Zr6Co5Ni (Immm) by r²SCAN => formation energy -0.3 eV per atom
Cu5O2(AsO4)2 (P-1) by r²SCAN => bulk elastic modulus 93 GPa